Computed values

Compound; Symmetry; Functional; Result
La5Co2B6; No. 166; r²SCAN; "Vzz at the Co nucleus -1.71 ×10²¹ V/m²; (Vxx − Vyy)/Vzz at the Co site 0.00; magnitude of the Co quadrupole coupling constant 17.3 MHz; highest zero-field quadrupole resonance frequency of the Co nuclei 3.72 MHz; Vzz at the B nucleus 0.52 ×10²¹ V/m²; (Vxx − Vyy)/Vzz at the B site 0.04"
Ir2CrAl; I4/mmm; r²SCAN; "elastic modulus c11 408 GPa; elastic modulus c12 142 GPa; elastic modulus c13 204 GPa; elastic modulus c33 345 GPa; elastic modulus c44 167 GPa; elastic modulus c66 175 GPa"
PtCu2Zn6; P-3m1; r²SCAN; calculated bandgap 0.00 eV
ScNiSn; No. 62; r²SCAN; "CIELAB lightness 74; redness (a*) -1; CIELAB b* 2; chroma C* 2"